DFT results

Within optB88-vdW, chromium monoboride (Pnma) is found to have a calculated band gap of 0.00 eV. As measured, CrB (orthorhombic, Bf type, Cmcm) has a band gap of 0 eV (metallic, no gap).